Simulation summary

| compound | space group | system | method | result |
|---|---|---|---|---|
| MgGeZnSe₃ | P3m1 | at a pressure of 1.5 GPa | SevenNet-0 (machine-learned potential) | volume 20.8 Å³/atom |
| ordered TaW₀.₈Mo₀.₂ | P4/mmm | +1.5% strain applied along the [110] axis | PET-MAD-S 1.6 (machine-learned potential) | energy relative to the unstrained cell 1.701 meV/atom; uniaxial stress, positive in tension 2.288 GPa |